compound	case	method	remark	ΔE$_{seg}$ (bulk Mo substitutional reference, negative = exothermic segregation) [eV]
Ar at the Σ3 (110) twist grain boundary in bcc Mo	substituting on the most open Mo site, one solute atom per 0.84 nm²	r2SCAN meta-GGA	this method missed its lab check	0.00